RaMn2O4 (space group P21/m) by r²SCAN+U → cell volume per atom 14.5 Å3/atom
NaFeCl14 (space group P1) by r²SCAN+rVV10 shifted to the HSE06 gap → static index of refraction (electronic only) 2.18, high-frequency relative permittivity 4.74, index of refraction at 589 nm 2.60, static electronic birefringence 0.284, double refraction for 589 nm light 0.557, photon energy at which the direct absorption coefficient reaches 1 μm⁻¹ 1.69 eV
Li3Zn2 (space group No. 166) by DFT-r2SCAN → reflectivity (450 nm) 70 %, reflectivity (550 nm) 78 %, reflectivity (633 nm) 81 %, reflectivity (650 nm) 82 %
NbPtAl (space group P63/mmc) by DFT-r2SCAN → volume-normalized absorption cross section of a small nanosphere in water (400–700 nm) 14 μm²/μm³, volume-normalized absorption cross section of a small nanosphere in water (700–1350 nm) 4.0 μm²/μm³
K2BaGeSe4 (space group I-42m) by r²SCAN+rVV10 → magnitude of e²qQ/h at the Ba site 86.1 MHz, Ba NQR frequency ν_NQR (highest line) 43.1 MHz, EFG tensor eigenvalue Vzz for Ge 0.38 ×10²¹ V/m², Ge quadrupolar asymmetry parameter ηQ 0.00, magnitude of e²qQ/h at the Ge site 1.80 MHz, Ge NQR frequency ν_NQR (highest line) 0.300 MHz
Ga2ThBr6 (space group Pnnm) by r²SCAN+rVV10 → me* 36.00 mₑ
AgCdInS3 (space group No. 8) by r²SCAN+rVV10 → pressure coefficient of the band gap dE_g/dP 29.1 meV/GPa, computed V(dE_g/dV) -1.80 eV, computed rate of change of the minimum vertical gap with the natural logarithm of volume -1.69 eV, K 61.9 GPa
(NH4)2B12H12 (space group No. 202) by r²SCAN+SOC → energy separation of the spin-split valence bands 0.00 meV, valence-band spin-splitting constant 0.00 eV Å, conduction-electron spin splitting 0.00 meV, SOC-induced spin-splitting parameter α (conduction band) 0.00 eV Å
BaMgGa4 (space group No. 191) by DFT-r2SCAN → real part of the relative permittivity at 633 nm -9.4, imaginary relative permittivity (2nk) at 633 nm 21
C8H4FNO2 (space group P21/c) by r²SCAN+rVV10 → electron effective mass along the a axis 7.2 mₑ, effective electron mass in the c direction 21 mₑ, me* along b 24 mₑ
BaTeO3 (space group P21/m) by r²SCAN shifted to the HSE06 gap → static index of refraction (electronic only) 1.94, high-frequency relative permittivity 3.77, index of refraction at 589 nm 1.99, static electronic birefringence 0.146, double refraction for 589 nm light 0.171, Vd 24
ordered CaGa0.8Al0.2 (space group No. 123) by DFT-r2SCAN → ωp 6.20 eV, square root of the mean-square Fermi velocity 9.17 ×10⁵ m/s, bulk resistivity × electron mean free path 12.0 ×10⁻¹⁶ Ω m², ωp,min 5.98 eV, maximum plasma frequency 6.31 eV, best-axis ρλ 11.6 ×10⁻¹⁶ Ω m²